Compound; Space group; Case; Theory; Remark; Result; experiment
YIr2Zn3; P6/mmm, hexagonal; -; DFT (PBEsol); -; lowest optical phonon at the zone centre (negative if imaginary) 69.00 cm⁻¹; -
Hf3Cu; P4/mmm, tetragonal; -; DFT (PBEsol); -; lowest optical phonon at the zone centre (negative if imaginary) 80.56 cm⁻¹; -
Fe2Rh3Pt2Ni; Pmm2; -; MACE-MPA-0 (machine-learned potential); -; lowest optical phonon at the zone centre (negative if imaginary) 75.80 cm⁻¹; -
Ag6CdAl; P4/mmm, tetragonal; -; DFT (PBEsol); -; lowest optical phonon at the zone centre (negative if imaginary) 77.14 cm⁻¹; -
NiTlSe; C2/m, monoclinic; -; PET-OMat-S (machine-learned potential); -; lowest optical phonon at the zone centre (negative if imaginary) 44.68 cm⁻¹; -
hexagonal lanthana; P-3m1, trigonal; -; DFT (PBEsol); -; "lowest optical phonon at the zone centre (negative if imaginary) 104.0 cm⁻¹; mean electronic relative permittivity 4.873; long-wavelength refractive index (mean over directions) 2.207; birefringence (extraordinary less ordinary index) -0.016"; electronic permittivity 4 (refractive index squared), refractive index 1.89 (at 2000 nm)
ordered CuCl0.5I0.25Br0.25; I-4, tetragonal; -; GFN1-xTB (tight binding); -; lowest optical phonon at the zone centre (negative if imaginary) 66.08 cm⁻¹; -
FrNa2Ag3Sb2; R-3m; -; DFT (PBEsol); -; lowest optical phonon at the zone centre (negative if imaginary) 46.29 cm⁻¹; -
ordered Cd0.2Zn0.8S0.6Se0.4; I-4m2, tetragonal; -; PET-MAD-S 1.6 (machine-learned potential); -; lowest optical phonon at the zone centre (negative if imaginary) 37.32 cm⁻¹; -
Cd3Hg2ZnSe6; P3m1; -; DFT (PBEsol); -; lowest optical phonon at the zone centre (negative if imaginary) 18.67 cm⁻¹; -
MnRu2Co; I4/mmm, tetragonal; -; SevenNet-l3i5 (machine-learned potential); not the ground state; lowest optical phonon at the zone centre (negative if imaginary) 138.6 cm⁻¹; -
CsKMgPb; Amm2, orthorhombic; -; PET-OMAD-S (machine-learned potential); -; lowest optical phonon at the zone centre (negative if imaginary) 32.45 cm⁻¹; -
ordered Hf0.5Ti0.5In2Al3; I-42m, tetragonal; -; DFT (PBEsol); -; lowest optical phonon at the zone centre (negative if imaginary) 64.97 cm⁻¹; -
SrPt2GaAl; I-4m2, tetragonal; -; MACE-MPA-0 (machine-learned potential); -; lowest optical phonon at the zone centre (negative if imaginary) 81.42 cm⁻¹; -
C20H16Cl4Cu4N4; P-1, triclinic; -; HSE06+D3(BJ); -; lowest optical phonon at the zone centre (negative if imaginary) 32.07 cm⁻¹; -
BeZnGe2As4; I-42m, tetragonal; -; PET-MAD-S 1.6 (machine-learned potential); -; lowest optical phonon at the zone centre (negative if imaginary) 88.96 cm⁻¹; -
Ni3Co4Pt3; P3m1, trigonal; -; EAM (force field); -; lowest optical phonon at the zone centre (negative if imaginary) 29.53 cm⁻¹; -
Hg3SnZnTe5; R3m, rhombohedral; -; PET-OMat-S (machine-learned potential); -; lowest optical phonon at the zone centre (negative if imaginary) -42.51 cm⁻¹; -
FeCoSi; P6_3/mmc, hexagonal; -; MACE-MPA-0 (machine-learned potential); -; lowest optical phonon at the zone centre (negative if imaginary) -136.2 cm⁻¹; -
Co2IrNi3Ga2; P-4m2; -; DFT (PBEsol); -; lowest optical phonon at the zone centre (negative if imaginary) 115.0 cm⁻¹; -
UNi2In; Fm-3m, cubic; under biaxial strain of +3.6% in the (001) plane, other dimensions fixed; SevenNet-l3i5 (machine-learned potential); -; lowest optical phonon at the zone centre (negative if imaginary) 38.03 cm⁻¹; -
CoPt6In; P4/mmm, tetragonal; -; DFT (PBEsol); not the ground state; lowest optical phonon at the zone centre (negative if imaginary) 76.72 cm⁻¹; -
YSb; P4/mmm; -; DFT (PBEsol); -; lowest optical phonon at the zone centre (negative if imaginary) 106.5 cm⁻¹; -
In8P2As4BiSb; I-42m, tetragonal; -; PET-OMat-S (machine-learned potential); -; lowest optical phonon at the zone centre (negative if imaginary) 30.35 cm⁻¹; -
TaZn3; I4/mmm, tetragonal; -; MACE-MPA-0 (machine-learned potential); -; lowest optical phonon at the zone centre (negative if imaginary) 91.58 cm⁻¹; -
PbBi2O4; C2/m, monoclinic; -; DFT (PBEsol); -; lowest optical phonon at the zone centre (negative if imaginary) -42.87 cm⁻¹; -
KInBr3; R3, rhombohedral; -; DFT (PBEsol); -; "lowest optical phonon at the zone centre (negative if imaginary) 34.38 cm⁻¹; mean electronic relative permittivity 4.705; long-wavelength refractive index (mean over directions) 2.169"; -
KPb2F5; I4/mmm, tetragonal; -; r2SCAN+rVV10; -; lowest optical phonon at the zone centre (negative if imaginary) 59.28 cm⁻¹; -
Hf4Mn2Fe3Co3; C2/m, monoclinic; -; MACE-MPA-0 (machine-learned potential); -; lowest optical phonon at the zone centre (negative if imaginary) 68.96 cm⁻¹; -
Sr5Cd; P4/mmm, tetragonal; -; DFT (PBEsol); -; lowest optical phonon at the zone centre (negative if imaginary) 36.66 cm⁻¹; -
PbCd4Se5; I4/mmm; -; PET-MAD-S 1.6 (machine-learned potential); -; lowest optical phonon at the zone centre (negative if imaginary) 30.13 cm⁻¹; -
InGa4N2As3; Imm2, orthorhombic; -; PET-OMat-S (machine-learned potential); -; lowest optical phonon at the zone centre (negative if imaginary) 49.19 cm⁻¹; -